RbKMoCl4Br2 (C2), -2.4% uniaxial strain along [001] | r2SCAN (remark: doubtful: the gap is so narrow that the bands may be crossed or inverted) | computed E<sub>g</sub> 0.1 eV
In<sub>2</sub>Al<sub>3</sub>AsSb<sub>4</sub> (R3m), using the In<sub>2</sub>Ga<sub>3</sub>AsSb<sub>4</sub> cell parameters | HSE06 | computed E<sub>g</sub> 0.6 eV
Mg<sub>4</sub>Sn<sub>3</sub>S<sub>7</sub> (Imm2) | PBE0 | computed E<sub>g</sub> 1.2 eV
CoNi<sub>5</sub>S<sub>8</sub> (F-43m) | HSE06 | computed E<sub>g</sub> 0.0 eV